DFT results

CaYLi$_{2}$In$_{2}$ (space group P$\bar{3}$m1); PBEsol; volume per atom 24.3 Å^3/atom
Ni$_{2}$Ag$_{2}$Cu$_{3}$Al$_{3}$ (space group Cm), external pressure of 3 GPa; PBEsol; DOS within ~0.2 eV of E$_{F}$ 0.381 states/eV per atom
Mg$_{4}$IrCu$_{3}$ (space group P4/mmm); SevenNet-0 (machine-learned potential); formation energy per atom -0.19 eV/atom
W$_{2}$CrMn (space group Fm$\bar{3}$m); HSE06 (remark: doubtful: a missing or small moment may come from starting with too little spin, or none); bulk modulus 313 GPa